PBEsol on r²SCAN+rVV10 geometries run on isolated slab with 6 metal-atom layers built from bulk P21/c Hf0.5Zr0.5O2 in the (001) orientation, Hf and Zr in alternate planes, 2×1 cell, bare, doped with 1 La for Hf and 1 interstitial H per 53 Å² cell, dopants in the middle layers (remark: not checked against measurements) finished: solution energy relative to hexagonal La2O3, H2O and monoclinic HfO2 = 0.324 eV per La
r²SCAN+rVV10 run on substrate-free GeO2 film (tetragonal rutile, P42/mnm) with (110) orientation and 6 layers of cations, 2×1 lateral cell (36 Å²), no adsorbates, 2 substitutional La at Ge sites and 1 V_O, dopants in the subsurface cation layer (remark: not checked against measurements) finished: solution energy (taking up hexagonal La2O3 and giving off rutile GeO2) = 0.773 eV per La, E_vac offset change vs. undoped film (dopant-side face − far face) = -1.60 eV
PBEsol on r²SCAN+rVV10 geometries run on t-HfO2 (101) slab in vacuum (P42/nmc, 6 cation layers), indexed on a 3.6 × 3.6 × 5.2 Å cell, with 2 H2O taken up on each face, doped with 2 La for Hf and 1 O vacancy per 45 Å² cell, dopants in the second cation layer at the face with the lower vacuum level before doping (remark: not checked against measurements) finished: solution energy E_sol of La from hexagonal La2O3, with release of monoclinic HfO2 = -0.148 eV per La